Calculated properties

At the PBEsol on r2SCAN+rVV10 geometries level, the anatase polymorph of TiO2 with 2 O-site vacancies and substitution of 2 Ti by Ca per 8 formula units (lowest-energy config. found, stress = 0, SG P-1, ideal anatase axes, a ≤ b) (remark: this method missed its lab check; the anatase cell is probably only metastable; the anatase cell is partly reconstructed) shows an electronic contribution to the permittivity along a of 4.46, an ε_∞ (E ∥ b) of 4.21 and a clamped-ion dielectric constant in the c direction of 4.60.
According to PBEsol on r2SCAN+rVV10 geometries, TiO2:Ca,H (rutile, 1 Ca_Ti + 2 H_i in 16 f.u.) (lowest in energy of the arrangements tried, relaxed to σ_ij = 0, P1 space group, indexed on the ideal rutile cell with a ≤ b) (remark: this method missed its lab check; the rutile cell can't hold a distortion that may lower it) has an electronic contribution to the permittivity along a of 6.66, an ε_∞ (E ∥ b) of 6.67 and a clamped-ion dielectric constant in the c direction of 7.72.
According to PBEsol, (Sc, F) co-doped rutile TiO2 with 2 Sc replacing Ti and 2 F replacing O in 8 formula units (lowest in energy of the arrangements tried, relaxed to σ_ij = 0, P1 space group, indexed on the ideal rutile cell with a ≤ b) (remark: the same calculation in PBEsol on the r2SCAN+rVV10 structure missed its lab check) has an electronic contribution to the permittivity along a of 5.75, an ε_∞ (E ∥ b) of 5.73 and a clamped-ion dielectric constant in the c direction of 6.58.
At the PBEsol on r2SCAN+rVV10 geometries level, perovskite SrHfO3 with 1 Hf for Sr and 1 Sr vacancy in 8 formula units (lowest arrangement found, stress-free, space group Pmm2, pseudocubic axes a ≤ b ≤ c) (remark: this method missed its lab check) shows an electronic contribution to the permittivity along a of 4.47, an ε_∞ (E ∥ b) of 4.38 and a clamped-ion dielectric constant in the c direction of 4.41.
At the PBEsol on r2SCAN+rVV10 geometries level, rocksalt MgO with 1 Mg replaced by Be in a supercell of 16 formula units ((111) film at +1% biaxial strain, space group Cm, pseudocubic axes a ≤ b ≤ c) (remark: this method missed its lab check) shows an electronic contribution to the permittivity along a of 3.19, an ε_∞ (E ∥ b) of 3.20 and a clamped-ion dielectric constant in the c direction of 3.20.
According to PBEsol, perovskite-structured CaZrO3 (Pnma structure fully optimized at 0 GPa, pseudocubic axes chosen so that a ≤ b ≤ c) (remark: the same calculation in PBEsol on the r2SCAN+rVV10 structure missed its lab check) has an electronic contribution to the permittivity along a of 4.63, an ε_∞ (E ∥ b) of 4.71 and a clamped-ion dielectric constant in the c direction of 4.71.
At the PBEsol level, the RP-type layered perovskite Sr4Ti3O10 ((001) film at +3% biaxial strain, space group Aea2, the ideal Ruddlesden-Popper cell's axes a ≤ b) (remark: the same calculation in PBEsol on the r2SCAN+rVV10 structure missed its lab check; the Ruddlesden-Popper cell can't hold tilts that may lower it) shows an electronic contribution to the permittivity along a of 5.18, an ε_∞ (E ∥ b) of 5.18 and a clamped-ion dielectric constant in the c direction of 5.32.
At the r2SCAN+rVV10 level, Ruddlesden-Popper Sr3Ti2O7 with 2 Zr for Ti in 2 formula units (lowest arrangement found, stress-free, space group P21/m, the ideal Ruddlesden-Popper cell's axes a ≤ b) (remark: not checked against measurements; its symmetry isn't settled; from finite fields, so perhaps 2-3% low) shows an electronic contribution to the permittivity along a of 4.42, an ε_∞ (E ∥ b) of 4.42 and a clamped-ion dielectric constant in the c direction of 4.36.
At the PBEsol level, Ruddlesden-Popper Sr2TiO4 with 2 Zr for Ti in 4 formula units (lowest arrangement found, stress-free, space group P21/c, the ideal Ruddlesden-Popper cell's axes a ≤ b) (remark: the same calculation in PBEsol on the r2SCAN+rVV10 structure missed its lab check) shows an electronic contribution to the permittivity along a of 4.61, an ε_∞ (E ∥ b) of 4.61 and a clamped-ion dielectric constant in the c direction of 4.52.
According to PBEsol on r2SCAN+rVV10 geometries, perovskite-type BaTiO3 in which calcium replaces 6 of the barium atoms in 8 formula units (single SQS, zero stress, space group P42mc, pseudocubic axes a ≤ b ≤ c) (remark: this method missed its lab check) has an electronic contribution to the permittivity along a of 6.13, an ε_∞ (E ∥ b) of 6.13 and a clamped-ion dielectric constant in the c direction of 5.62.
According to LDA, a superlattice built from repeated rutile TiO2/SnO2 (100) bilayers (1 and 1 cation planes in turn, stress-free, space group Cmm2, the ideal rutile cell's axes) (remark: the same calculation in PBEsol on the r2SCAN+rVV10 structure missed its lab check) has an electronic contribution to the permittivity along a of 5.32, an ε_∞ (E ∥ b) of 5.32 and a clamped-ion dielectric constant in the c direction of 6.32.
At the PBEsol on r2SCAN+rVV10 geometries level, perovskite-structured CaGeO3 (Pnma structure fully optimized at 0 GPa, pseudocubic axes chosen so that a ≤ b ≤ c) (remark: this method missed its lab check) shows an electronic contribution to the permittivity along a of 4.46, an ε_∞ (E ∥ b) of 4.49 and a clamped-ion dielectric constant in the c direction of 4.49.
According to LDA, a superlattice built from repeated rutile TiO2/SiO2 (001) bilayers (1 and 3 cation planes in turn, stress-free, space group Cmmm, the ideal rutile cell's axes a ≤ b) (remark: the same calculation in PBEsol on the r2SCAN+rVV10 structure missed its lab check) has an electronic contribution to the permittivity along a of 4.35, an ε_∞ (E ∥ b) of 4.35 and a clamped-ion dielectric constant in the c direction of 4.89.
At the PBEsol level, TiO2:Be,H (rutile, 1 Be_Ti + 2 H_i in 8 f.u.) (lowest in energy of the arrangements tried, relaxed to σ_ij = 0, P1 space group, indexed on the ideal rutile cell with a ≤ b) (remark: the same calculation in PBEsol on the r2SCAN+rVV10 structure missed its lab check; the rutile cell is partly reconstructed) shows an electronic contribution to the permittivity along a of 6.12, an ε_∞ (E ∥ b) of 6.12 and a clamped-ion dielectric constant in the c direction of 6.73.
At the PBEsol level, a perovskite SrTiO3/LaAlO3 (111) superlattice (2/2 periodicity in cation planes, stress-free cell, space group P1, pseudocubic frame with a ≤ b ≤ c) (remark: the same calculation in PBEsol on the r2SCAN+rVV10 structure missed its lab check; functionals give different space groups) shows an electronic contribution to the permittivity along a of 5.28, an ε_∞ (E ∥ b) of 5.29 and a clamped-ion dielectric constant in the c direction of 5.29.
According to PBEsol, anatase TiO2:V,N (1 V replacing Ti, 1 N replacing O, 8-formula-unit cell) (most stable configuration found, fully relaxed cell, Cm symmetry, parent anatase axes a ≤ b) (remark: the same calculation in PBEsol on the r2SCAN+rVV10 structure missed its lab check) has an electronic contribution to the permittivity along a of 7.20, an ε_∞ (E ∥ b) of 7.01 and a clamped-ion dielectric constant in the c direction of 6.60.